First-principles data

KPt2 (space group Fd-3m, no. 227); r²SCAN; ρ_calc 12.26 g/cm3; energy relative to competing phases 46 meV atom⁻¹; cohesive energy of the solid 4.35 eV per atom; D(E_F) 0.36 per eV per atom
TlF (space group Pmmn, no. 59); r²SCAN; ρ_calc 8.69 g/cm3; energy relative to competing phases 62 meV atom⁻¹; cohesive energy of the solid 3.30 eV per atom [experiment: TlF (Pbcm): density = 8.23 g/cm³ (277 K), cohesive energy = 582 kJ/mol (heats of formation)]
KTaMoO6 (space group Cmm2, no. 35); r²SCAN; ρ_calc 5.65 g/cm3; energy relative to competing phases 60 meV atom⁻¹; cohesive energy of the solid 6.02 eV per atom
Cd4Al6O12Te (space group I-43m); r²SCAN; ρ_calc 4.28 g/cm3; energy relative to competing phases -15 meV atom⁻¹; cohesive energy of the solid 5.25 eV per atom
SrPtP (space group P213, no. 198); r²SCAN; ρ_calc 7.96 g/cm3; energy relative to competing phases -121 meV atom⁻¹; cohesive energy of the solid 4.88 eV per atom; D(E_F) 0.23 per eV per atom
In2SiF6 (space group P-3m1, no. 164); r²SCAN+rVV10; ρ_calc 4.62 g/cm3; energy relative to competing phases 15 meV atom⁻¹; cohesive energy of the solid 4.48 eV per atom
beta-K2SO4-type Cs2SeO4 (space group Pnma, no. 62); r²SCAN; ρ_calc 4.44 g/cm3; energy relative to competing phases -180 meV atom⁻¹; cohesive energy of the solid 3.74 eV per atom [experiment: density = 4.4528 g/cm³ (293 K)]
Ra2CuSbF2 (space group P63/mmc); GGA-PBEsol; ρ_calc 7.33 g/cm3
KBi2 (space group Fd-3m); r²SCAN+rVV10; ρ_calc 7.18 g/cm3; energy relative to competing phases -41 meV atom⁻¹; cohesive energy of the solid 2.36 eV per atom; D(E_F) 0.38 per eV per atom
ZrSb (space group Cmcm, no. 63); r²SCAN; ρ_calc 7.44 g/cm3; energy relative to competing phases -47 meV atom⁻¹; cohesive energy of the solid 4.93 eV per atom; D(E_F) 0.63 per eV per atom
CeTh2O6 (space group I4/mmm, no. 139); r²SCAN+rVV10; ρ_calc 9.14 g/cm3; energy relative to competing phases 8 meV atom⁻¹; cohesive energy of the solid 7.89 eV per atom
Ba2CaUO6 (space group P21/c, no. 14); r²SCAN; ρ_calc 6.58 g/cm3; energy relative to competing phases -52 meV atom⁻¹; cohesive energy of the solid 6.26 eV per atom
Pa2Ni (space group I4/mcm, no. 140); r²SCAN; ρ_calc 14.21 g/cm3; energy relative to competing phases 8 meV atom⁻¹; cohesive energy of the solid 6.01 eV per atom; D(E_F) 1.42 per eV per atom
ScRh2Zn3 (space group P-3m1, no. 164); r²SCAN; ρ_calc 8.48 g/cm3; energy relative to competing phases 116 meV atom⁻¹; cohesive energy of the solid 3.74 eV per atom; D(E_F) 0.47 per eV per atom
BaLuPd2P2 (space group P63/mmc, no. 194); r²SCAN; ρ_calc 7.70 g/cm3; energy relative to competing phases 27 meV atom⁻¹; cohesive energy of the solid 4.75 eV per atom; D(E_F) 0.28 per eV per atom
Lu2CI2 (space group P-3m1, no. 164); r²SCAN+rVV10; ρ_calc 8.11 g/cm3; energy relative to competing phases -57 meV atom⁻¹; cohesive energy of the solid 5.13 eV per atom
α-GaO(OH) (space group Pnma, no. 62); r²SCAN+rVV10; ρ_calc 5.26 g/cm3; cohesive energy of the solid 4.55 eV per atom [experiment: density = 5.23 g/cm³ (orthorhombic, 298 K)]
CeThO4 (space group I41/amd); r²SCAN; ρ_calc 8.60 g/cm3; energy relative to competing phases 8 meV atom⁻¹; cohesive energy of the solid 7.49 eV per atom
ThSnTe4 (space group Cmc21, no. 36); rev-vdW-DF2; ρ_calc 6.77 g/cm3; energy relative to competing phases 43 meV atom⁻¹
Ga2SiO5 (space group P21/m, no. 11); r²SCAN; ρ_calc 4.88 g/cm3; cohesive energy of the solid 5.48 eV per atom
Na2AgAsI6 (space group R-3, no. 148); r²SCAN; ρ_calc 4.69 g/cm3; energy relative to competing phases 41 meV atom⁻¹; cohesive energy of the solid 2.24 eV per atom
Li11Ta3O9F4 (space group Cm); r²SCAN+rVV10; ρ_calc 5.66 g/cm3; energy relative to competing phases 38 meV atom⁻¹
LiTlI (space group P4/nmm, no. 129); r²SCAN; ρ_calc 6.28 g/cm3; energy relative to competing phases 89 meV atom⁻¹; cohesive energy of the solid 2.48 eV per atom; D(E_F) 0.20 per eV per atom
Y3Pt4 (space group R-3, no. 148); r²SCAN; ρ_calc 12.12 g/cm3; energy relative to competing phases -3 meV atom⁻¹; cohesive energy of the solid 6.31 eV per atom; D(E_F) 0.35 per eV per atom
Sc2O (space group I41/amd); r²SCAN; ρ_calc 3.77 g/cm3; D(E_F) 0.51 per eV per atom
CaY2S2F4 (space group I4mm, no. 107); optB86b-vdW; ρ_calc 4.16 g/cm3
CsGaH4 (space group P42/nmc); r²SCAN; ρ_calc 2.84 g/cm3; energy relative to competing phases -32 meV atom⁻¹; cohesive energy of the solid 2.42 eV per atom
Ca2ZnP2 (space group Pmmn, no. 59); r²SCAN; ρ_calc 3.14 g/cm3; energy relative to competing phases 31 meV atom⁻¹; cohesive energy of the solid 3.61 eV per atom
TlPbOF (space group Pmc21, no. 26); r²SCAN+rVV10; ρ_calc 9.25 g/cm3; energy relative to competing phases 33 meV atom⁻¹; cohesive energy of the solid 3.85 eV per atom
Y3Al (space group Pm-3m); r²SCAN+rVV10; ρ_calc 4.48 g/cm3; energy relative to competing phases 60 meV atom⁻¹; cohesive energy of the solid 4.39 eV per atom; D(E_F) 0.80 per eV per atom
K3SrGa (space group P-3m1, no. 164); r²SCAN; ρ_calc 1.62 g/cm3; energy relative to competing phases 33 meV atom⁻¹; cohesive energy of the solid 1.60 eV per atom; D(E_F) 0.63 per eV per atom
Sb2O2(SO4) (space group C2, no. 5); r²SCAN+D4; ρ_calc 4.44 g/cm3; energy relative to competing phases 29 meV atom⁻¹ [experiment: Sb2O2(SO4) (phase not stated): density = 4.89 g/cm³ (298 K)]